Simulation summary

Task: estimate the r2SCAN+rVV10//rev-vdW-DF2 result for the reaction acac* → CH3C(O)CC(CH3)O* + H* on Mo(110) (acac: acetylacetonate) (remark: not checked against measurements).
Answer: reaction energy E_rxn, non-interacting separate adsorbates -0.54 eV